Computed values

Within GW (G0W0@PBEsol), Li2TlGaS4 (space group #82) is found to have a calculated smallest direct gap of 2.965 eV.